{"formula": "ZnGe", "sg": "C2/m", "xc": "LDA", "calculated VBM–CBM gap [eV]": 0.00}